Calculated properties

## platinum iridium silicide PtIr2Si4 [#166], pressurized to 3 GPa
rev-vdW-DF2 results
D(E) averaged from about 0.2 eV below to about 0.2 eV above E_F: 0.334 states/eV per atom

## Al3PAs2 [Imm2]
DFT (PBEsol) results
harmonic average of the effective mass of holes over crystal directions: 0.271 m₀
Voigt–Reuss–Hill shear modulus: 41.56 GPa
aggregate Young's modulus Y (VRH): 105.7 GPa
Poisson's ratio ν_H in the Hill approximation: 0.271
Vickers hardness H_V from an empirical formula: 6.276 GPa